Calculated properties

crystal	symmetry	system	theory	remark	result
Ge–Ge oxidation in GeH2(GeH3)–GeH3 (Ge cluster model) by HO2⁻(aq)	-	concerted (one-step) oxidation with 1 M etchant and no further explicit water molecules	r²SCAN-D4/SMD//B3LYP-D4	this method missed its lab check; with so few waters the separated reactants lie too high, so the etchant seems too reactive	relative Gibbs energy of the pre-reactive complex (25 °C, separated reactants as zero) 22.7 kJ mol⁻¹; Gibbs energy of the transition state relative to the separated reactants (2 Ge-O bonds form, Ge-Ge breaks and O-O breaks, 25 °C) 44.7 kJ mol⁻¹; Gibbs free energy of the product complex relative to the separated reactants at 25 °C -330.7 kJ mol⁻¹
reaction of Ti(OH)3Cl with H2O to form Ti(OH)4 and HCl in the gas phase	-	-	CCSD(T)//ωB97X-D3(BJ)	the same calculation in ωB97M-V missed its lab check on transition metals' reaction enthalpies	enthalpy of reaction at 298 K 32.1 kJ mol⁻¹
fluorinated α-Al2O3(0001), with 15.3 bridging F per nm², then modified (O replaced by 2 F: 1.5 per nm²)	-	recoil ejection of AlF2 from the surface, kick along the outward normal to the group AlF2 as a whole, which has 3 Al-F bonds to the surface and whose Al lies 1.10 Å below the highest atom, 1.37 nm² cell at 0 K	HSE06 on r²SCAN geometries	not checked against measurements	energy to remove a neutral AlF2 fragment to infinity without any relaxation 8.92 eV
substrate-free ZrO2 film with a thickness of 8 cation layers, cut parallel to the (110) plane of the polar Pca21 crystal	-	polarization along c, fluorine substituted for oxygen 2:1 on both surfaces, 3 O replaced per surface per 37 Å² cell	one-shot HSE06 on r²SCAN+rVV10 orbitals and geometries	this method missed its lab check; it may have no barrier to the lower form; only metastable; the k-mesh can miss a band edge	E_vac − E_VBM(bulk) averaged over both surfaces 10.48 eV
trigonal Cu2Al3	#164	freestanding 0.2-nm-thick (11-20)-oriented thin film, 1 monolayer, 300 K, transport along [1-100]	PBEsol on rescaled r²SCAN geometries	not checked against measurements	ballistic electrical conductance per unit transverse length 2.63 G₀/nm; Sharvin conductance per unit area 0.997 ×10¹⁵ S/m²; ballistic conductance per unit area normalised by its bulk value 1.69; σ/σ_bulk in the constant relaxation time approximation with τ = τ_bulk 1.26
the reaction IrH(CO)4* → IrH(CO)3* + CO* on Ir(111) precovered with 5.8 NH per nm²	-	1.03 nm² cell	r²SCAN+rVV10//rev-vdW-DF2	the same calculation in rev-vdW-DF2 missed its lab check on clean surfaces' barriers; the layer rearranges into a higher form than its reference, and a lower one may exist; an earlier saddle may be higher	transition-state level on the energy profile, with the gas-phase reactant as zero -3.17 eV
*CH2C(O)O → *CHC(O)O + *H over Rh(100)	-	-	harmonic transition-state theory on optB88-vdW//rev-vdW-DF2	the same calculation in rev-vdW-DF2 missed its lab check on barriers	log10(kf/s⁻¹) at 200 °C 6.2; log10(kf/s⁻¹) at 300 °C 7.5; log10(kf/s⁻¹) at 400 °C 8.4; log10 kb (s⁻¹ per site, unit coverages) at 300 °C 7.6
wurtzite aluminum nitride	#186	hydrogen interstitial next to a zirconium substitutional on aluminum, charge +1, spin 1/2, about Cs symmetry, nucleus: H with 2 Al at 2.01 Å, 4 N at 2.04 to 2.29 Å and 1 Zr at 2.09 Å, part of the defect and with the most spin	r²SCAN on HSE06 geometries	this charge is never the stable one	isotropic ¹H HFCC a_iso 1026 MHz; ¹H anisotropic hyperfine constant b (A∥ = a + 2b) 3.76 MHz; spin-up minus spin-down electron count in the atom's Voronoi cell 0.482 electrons
clean Au(111)	-	ordered monolayer of the carboxylic acid C12H25NO2 (R-COOH → RCOO* + ½ H2, R = 11-aminoundecyl)	r²SCAN+rVV10 on rev-vdW-DF2 geometries	not checked against measurements; without the herringbone reconstruction; a small difference, which magnifies errors	reaction energy ΔEr per molecule inserted into the monolayer (from 3.92 to 4.58 molecules/nm², negative if downhill) -0.5 eV; reaction energy ΔEr per molecule inserted into the monolayer (from 4.58 to 5.49 molecules/nm², negative if downhill) -1.8 eV
Y in place of Zn at the 180° domain wall on (21-30) in wurtzite ZnO	-	an IDB* with a kink every 2½ cells, whose step moves those kinks, charge +1, one defect per 89 Å² of wall	r²SCAN+rVV10	not checked against measurements; uncorrected for its images' field, which can attract the wall	energy barrier for the domain wall to step through the defect in the easier direction 0.217 eV; activation energy of the single wall step that crosses the defect, taken in the harder direction 0.220 eV; overall energy barrier for the domain wall to pass the defect, easier direction 0.644 eV; ΔE_barrier for the DW to pass the defect, overall, harder direction 0.644 eV
SiO2(101) (α-cristobalite, 4.9 single silanols/nm²)	-	band of the antisymmetric C-H stretch of CH3 bonded to N (the higher in wavenumber of 2 such; 4 modes per cell) at the reacting site after the step O-SiMe3* + SiH(NMe2)3 → O-SiH(NMe2)2* + SiMe3(NMe2) (earlier: SiMe3(NMe2) binds at O-H and loses NMe2 as HNMe2), 1.6 nm² supercell	r²SCAN+rVV10	the product may have lower forms	average length of the stretching bonds 1.092 angstrom; longitudinal Cartesian force constant between the bonded atoms 30.0 eV/Å²
ZrF4 + SiH2Cl2 → Zr(SiHCl2)F3 + HF silylation transition state in the gas phase	-	S = 0 pathway	ωB97X-D3(BJ)	-	Zr···F separation in the bond undergoing cleavage 2.27 angstrom; Mayer bond order of the scissile zirconium–fluorine bond 0.33; H···Si separation in the bond undergoing cleavage 1.99 angstrom; Mayer bond order of the scissile hydrogen–silicon bond 0.29; incipient Zr–Si bond distance 2.88 angstrom; Mayer bond index for the forming Zr-Si bond 0.42
first TS of Si-N bond scission by the H2F3⁻ ion in aqueous solution (Si(NH2)F2-N(SiH3)2 cluster model of silicon nitride)	-	3 further explicit waters, etchant at 1 mol/L, associative path; at this point: Si-F forms and H transfer	B3LYP-D4/C-PCM	-	distance between the central Si and the leaving N 1.705 angstrom; magnitude of the unstable-mode frequency 120 cm⁻¹; Si···F distance for the bond being formed 2.561 angstrom; angle θ between the incipient bond and the bond to the leaving group (LG) 80 degrees
HfZrO4 (HZO)	#7	oxygen vacancy next to a tantalum substitutional on hafnium, ferroelectric orthorhombic phase with alternating (001) planes of Hf and Zr, q = +1, at the O site neighboring 2 Hf at 2.13–2.25 Å and 2 Zr at 2.13–2.26 Å	r2SCAN	-	avg. Bader charge (2 O sites, 2.0 Å from defect center) -1.33 e; atoms-in-molecules (AIM) charge of one oxygen atom 2.1 Å from the defect's center -1.34 e; atoms-in-molecules (AIM) charge of one zirconium atom 2.6 Å from the defect's center 2.48 e; avg. Bader charge (2 O sites, 2.7 Å from defect center) -1.29 e; atoms-in-molecules (AIM) charge of one zirconium atom 2.7 Å from the defect's center 2.53 e; atoms-in-molecules (AIM) charge of one hafnium atom 2.9 Å from the defect's center 2.58 e
amorphous In-Ga-Zn oxide (In:Ga:Zn = 3:1:1)	-	O atom (bonded to 2 In and 1 Ga; 2.95 Å from the defect) at interstitial H (charge +1; as a hydroxyl; nearest metals Zn at 2.4 Å, Zn at 2.4 Å, In at 2.7 Å, In at 2.9 Å and Ga at 3.0 Å)	LAK on r²SCAN geometries	such values missed their lab check; a learned potential made the glass	electric quadrupole coupling constant C_Q of the O-17 nucleus 3.35 MHz
amorphous Hf2Si2O5N2	-	reaction Hf-O + H2 → Hf-H + H-O of one molecule with one Hf-O bond, at the bond with the lowest transition state found	rev-vdW-DF2 on r²SCAN+rVV10 geometries	barely checked against measurements; a learned potential made the glass; probably about 0.2 eV too low, to judge by coupled cluster on molecules; the search is unsure in glasses with a metal; the attacked bond doesn't fully break; a higher saddle may lie on the way	transition-state energy above the molecule's lowest state beside the bond 0.94 eV